First-principles data

mTASK gives Pb3SnSTe3 [R3m] a reciprocal of the direction-averaged inverse hole effective mass of 0.148 mₑ.